DFT results

When Al2Te3 (I41md) (+2.4% uniaxial strain along [110]) is calculated with DFT-r2SCAN, the average volume per atom is 36.1 Å^3/atom.

We ran DFT-PBEsol on TaPdF₆ (Fm3̄m) (remark: doubtful: the average over energy may be far from the value at the Fermi level itself, and can even change the other way) and found that its electronic density of states near the Fermi level (within about 0.2 eV) is 1.037 states/eV per atom.

When Mo₂VSe₂Te₄ (P3m1) is calculated with HISS, the calculated E_gap is 0.00 eV.

When Hg2MgSeTe2 (P3m1) is calculated with PET-MAD-S 1.6 (machine-learned potential), the bulk modulus B_0 is 41 GPa.

We ran PET-OMat-S (machine-learned potential) on ZrRuCoSi₂ (F222) and found that its average volume per atom is 14.7 Å^3/atom.

When BeNaKGeBr₆ (R3) is calculated with DFT-PBEsol, the calculated minimum vertical band gap is 3.475 eV.

We ran DFT-PBEsol on CrMn₂Si (I4/mmm) (remark: doubtful) and found that its G_Hill is 76.39 GPa, its E_Hill is 205.1 GPa, its elastic stiffness coefficient c11 is 372.2 GPa, its elastic stiffness coefficient c12 is 101.5 GPa, its elastic stiffness coefficient c13 is 194.5 GPa and its elastic stiffness coefficient c33 is 237.9 GPa.

When Au3AgBi2In2 (Cm) is calculated with MS0, the electronic density of states near the Fermi level (within about 0.4 eV) is 0.367 states/eV per atom.